Calculated properties

Task: estimate the PBE result for AsIn3NP in P3m1.
Answer: formation energy from the elements 0.0 eV atom⁻¹

Q: What does SevenNet-0 (machine-learned potential) give for BaHfNbO6Sr in F-43m?
A: The formation energy from the elements is -3.1 eV atom⁻¹.

Q: What does revPBE give for a sheet of AsGeSe (remark: doubtful: it includes the strain energy of another functional's geometry)?
A: The formation energy from the elements is -0.2 eV atom⁻¹.

Task: estimate the PBE+D3(BJ) result for Ga2S5Zn2 in P-3m1.
Answer: formation energy from the elements -0.6 eV atom⁻¹

Q: What does LDA give for AlCu6Ge in Pmm2 (remark: doubtful: it includes the strain energy of another functional's geometry)?
A: The formation energy from the elements is -0.1 eV atom⁻¹.

Q: What does LDA give for As2Be2Mg in P-3m1?
A: The formation energy from the elements is -0.4 eV atom⁻¹.

Q: What does PBE give for SSeSn3Te in Cm?
A: The formation energy from the elements is -0.3 eV atom⁻¹.

Q: What does rSCAN give for Rb2SbNbO6 in Fm-3m?
A: The formation energy from the elements is -2.2 eV atom⁻¹.